Compound; Symmetry; Functional; Result
SrCa2TeO6; R-3; r²SCAN; "field gradient Vzz (Sr) 5.13 ×10²¹ V/m²; field gradient's asymmetry (Sr) 0.00; quadrupole coupling size (Sr) 37.8 MHz; highest NQR line (Sr) 6.30 MHz; field gradient Vzz (Ca) 3.45 ×10²¹ V/m²; field gradient's asymmetry (Ca) 0.00"
YCu7O12; Im-3; r²SCAN; "field gradient Vzz (Y) 0.00 ×10²¹ V/m²; field gradient Vzz (O) -13.4 ×10²¹ V/m²; field gradient's asymmetry (O) 0.12; quadrupole coupling size (O) 8.31 MHz; highest NQR line (O) 2.48 MHz"
AgBiSe3; Cmcm; r2SCAN+rVV10; "field gradient Vzz (Ag) -6.79 ×10²¹ V/m²; field gradient's asymmetry (Ag) 0.08; field gradient Vzz (Bi) -21.1 ×10²¹ V/m²; field gradient's asymmetry (Bi) 0.01; quadrupole coupling size (Bi) 215 MHz; highest NQR line (Bi) 35.8 MHz"
AgAu2Sn8; C2/m; r²SCAN; "field gradient Vzz (Ag) -4.63 ×10²¹ V/m²; field gradient's asymmetry (Ag) 0.37"
SrSi23; Pm-3n; r²SCAN; field gradient Vzz (Sr) 0.00 ×10²¹ V/m²
CsRb2MgF5; Immm; r²SCAN; "field gradient Vzz (Cs) 14.7 ×10²¹ V/m²; field gradient's asymmetry (Cs) 0.35; quadrupole coupling size (Cs) 1.22 MHz; highest NQR line (Cs) 0.257 MHz; field gradient Vzz (Rb) -5.27 ×10²¹ V/m²; field gradient's asymmetry (Rb) 0.14"
ScMgIr2; P4/mmm; r²SCAN; "field gradient Vzz (Sc) 0.04 ×10²¹ V/m²; field gradient Vzz (Mg) 0.03 ×10²¹ V/m²"
laurionite-type Ba(OH)I; -; r2SCAN+rVV10; "field gradient Vzz (Ba) 11.9 ×10²¹ V/m²; field gradient's asymmetry (Ba) 0.67; quadrupole coupling size (Ba) 67.8 MHz; highest NQR line (Ba) 36.3 MHz; field gradient Vzz (O) 13.4 ×10²¹ V/m²; field gradient's asymmetry (O) 0.03"
La2Al2Si; Cmcm; r²SCAN; "field gradient Vzz (Si) -0.89 ×10²¹ V/m²; field gradient's asymmetry (Si) 0.25"
TiCu4Zn3; P4/mmm; r²SCAN; "field gradient Vzz (Ti) -1.21 ×10²¹ V/m²; field gradient's asymmetry (Ti) 0.00; quadrupole coupling size (Ti) 7.22 MHz; highest NQR line (Ti) 1.55 MHz; field gradient Vzz (Cu) 0.43 ×10²¹ V/m²; field gradient's asymmetry (Cu) 0.34"
MoIrP; Pnma; r²SCAN; "field gradient Vzz (Mo) -13.3 ×10²¹ V/m²; field gradient's asymmetry (Mo) 0.48; quadrupole coupling size (Mo) 7.10 MHz; highest NQR line (Mo) 2.05 MHz; field gradient Vzz (P) 4.66 ×10²¹ V/m²; field gradient's asymmetry (P) 0.94"
Ti4GaP; P4/mcc; r²SCAN; "field gradient Vzz (Ti) 1.37 ×10²¹ V/m²; field gradient's asymmetry (Ti) 0.32; quadrupole coupling size (Ti) 8.20 MHz; highest NQR line (Ti) 1.74 MHz; field gradient Vzz (Ga) 4.74 ×10²¹ V/m²; field gradient's asymmetry (Ga) 0.00"